Calculated properties

r2SCAN+rVV10 run on α-cristobalite SiO₂(101) surface with 4.9 single silanol groups per nm², band of the O-H stretch of weakly hydrogen-bonded OH bonded to Si (the higher in wavenumber of 2 such; one mode per cell) at the reacting site before the step Hf-O-H* + ZrCl4 → Hf-O-ZrCl3* + HCl (earlier: HfCl4 binds at O-H and loses Cl as HCl, then H2O replaces the grafted group's Cl with OH, releasing HCl (three times)), cell area 1.6 nm² (remark: such values missed their lab check in r2SCAN+rVV10; rough for a hydrogen-bonded group) finished: anharmonic wavenumber (Morse estimate) = 3554 cm-1
DFT-r2SCAN run on a-InGaZnO₄ model prepared by cooling at 270 K/ps, O atom (bonded to 1 In, 2 Ga and 1 Zn; 3.51 Å from the defect) at interstitial H (charge +1; as a hydroxyl; nearest metals Zn at 2.4 Å, Zn at 2.5 Å, Zn at 2.6 Å, Ga at 2.6 Å and In at 2.6 Å) (remark: such values missed their lab check; a learned potential made the glass) finished: quadrupole coupling C_Q of ¹⁷O = 2.06 MHz, field-gradient asymmetry η = 0.53
ωB97M-V//ωB97X-D3(BJ) run on gaseous InCl(NH2), name: amidochloroindium finished: In 5s share of the orbital emptied by vertical ionization = 40 %, In 5p share of the orbital emptied by vertical ionization = 20 %, N 2p share of the orbital emptied by vertical ionization = 16 %, Cl 3p share of the orbital emptied by vertical ionization = 15 %, share of the orbital emptied by vertical ionization that lies outside the free atoms' occupied shells = 6 %, root-mean-square radius of the orbital emptied by vertical ionization = 2.0 Å
DFT-r2SCAN run on Al at the coincidence interface of Cu(111) with Si-terminated 3C-SiC(111), one solute atom per 0.72 nm², matched at 13:9 surface cells, rotated by 13.9°, SiC strained by -1.4% and -1.4% (remark: not checked against measurements; an idealized interface, with no sites tried inside the SiC; the conductor would break within itself first; includes a transfer of charge that parted faces wouldn't have) finished: free-surface segregation energy from a substitutional site in bulk Cu (negative if bound) (solute on the SiC fracture surface) = -0.47 eV
DD-RSH-CAM run on zinc-blende AlP (space group F4̄3m), Si atom occupying a P lattice site (Si_P) (remark: this method missed its lab check on levels) finished: zero phonon line (electron capture at charge 0) = 1.62 eV, relaxation energy (electron capture at charge 0) = 0.40 eV, mean phonon energy (electron capture at charge 0) = 46 meV, lower bound on the Huang Rhys factor (electron capture at charge 0) = 8.7, classical barrier to nonradiative capture (electron capture at charge 0) = 0.92 eV, emission peak if radiative (electron capture at charge 0) = 1.22 eV
DFT-r2SCAN run on amorphous mixed oxide of indium, gallium and zinc in the atomic proportions 2:1:1, O atom (bonded to 1 In, 2 Ga and 1 Zn; to 2 In and 2 Ga without the defect; 3.55 Å from the defect) at interstitial H (charge -1; as a hydroxyl; nearest metals Ga at 2.4 Å, Ga at 2.7 Å, In at 2.7 Å, Ga at 2.8 Å and Ga at 3.1 Å) (remark: such values missed their lab check; a learned potential made the glass; the structure isn't a minimum in HSE06; it may ionize in a larger cell; metals trap two of the electrons, and in HSE06 such forms are almost never as stable as charge +1; the sign means little, as η is near 1) finished: quadrupole coupling C_Q of ¹⁷O = 3.70 MHz, field-gradient asymmetry η = 0.97
RPBE + defect scattering theory run on Rh (space group Fm3̄m), substitutional Mo atom (Mo_Rh) finished: residual resistivity in the dilute limit = 1.97 μΩ cm per at.%
harmonic transition-state theory on rev-vdW-DF2 run on the reaction Mo(CH2CHCH2)2* → Mo(CH2CHCH2)(CH2CHCH)* + H* on Mo(110) (remark: this method missed its lab check on barriers) finished: log10 of the forward rate constant in s⁻¹ (200 °C) = 7.9, log10 of the forward rate constant in s⁻¹ (300 °C) = 8.9, log10 of the forward rate constant in s⁻¹ (400 °C) = 9.6, log10 of the backward rate constant in s⁻¹ (300 °C, per site at unit coverages) = 7.8
HISS run on AlN, Y-vacancy pair (Y_Al–V_Al), spin-polarized, total moment 2 μB at charge state +1 and 3 μB at charge state 0, not the lowest-energy structure but a metastable one at charge state +1 (remark: the same atoms are lower as another defect; may be a broken-symmetry spin state; the spin is unsure; such values missed their lab check) finished: vertical emission energy if radiative (electron capture at charge +1) = 4.54 eV, vertical photoionization energy (electron release from charge 0) = 6.23 eV, vertical emission energy if radiative (hole capture at charge 0) = 0.39 eV, vertical photoionization energy (hole release from charge +1) = 2.08 eV
RPBE run on Ta impurity at the (101̄3) symmetric tilt boundary with [12̄10] tilt axis in hexagonal close-packed Ru, Γ = 1/0.67 atoms/nm² (remark: only its sign in r2SCAN was checked against measurements) finished: Rice-Wang change in the work of separation per solute atom (negative if embrittling) (solute left where the cleavage finds it) = 0.43 eV
HSE06 on r2SCAN geometries run on amorphous In-Ga-Zn oxide (In:Ga:Zn = 5:1:3), O atom (bonded to 3 In; 3.93 Å from the defect) at interstitial H (charge +1; as a hydroxyl; nearest metals Zn at 2.3 Å, In at 2.6 Å, In at 2.7 Å, In at 2.8 Å and In at 2.9 Å) (remark: such values missed their lab check; a learned potential made the glass) finished: quadrupole coupling C_Q of ¹⁷O = 5.47 MHz
ωB97M-V//ωB97X-D3(BJ) run on gas-phase dissociation GaMe2(NEtMe)⁺ → GaMe(NEtMe) + CH3⁺ (remark: not checked against measurements) finished: dissociation energy at 0 K = 5.71 eV